crystal & system & theory & remark & log10 of the rate constant of the reaction from the adsorbed state in s⁻¹ (250 °C) \\
\hline
amorphous Si3N4 with 4.3 NH2 and 4.3 NH per nm² & reaction N-H* + Ru(tmm)(CO)3 → N-Ru(CO)3(tmm·H)* (Ru(tmm)(CO)3 = tricarbonyl(trimethylenemethane)ruthenium) at a full inhibitor layer of octylphosphonic acid (bound by OctPO3H2 + NH2* → PC8H18O3* + NH3; 4.3 per nm²), less one molecule per cell,, 1.16 nm² cell, gas at 10 Pa & transition-state theory on rev-vdW-DF2//r2SCAN+rVV10 & not checked against measurements; a lower path may exist; energies may be too low, as the slab itself rearranged; from a constrained structure, not a true saddle; its edge-sharing tetrahedra may be unusually reactive; one patch of a glass that a learned potential made; the reference layer relaxed to a lower form; the slab has a lower form; with estimated vibrations & -43.7 \\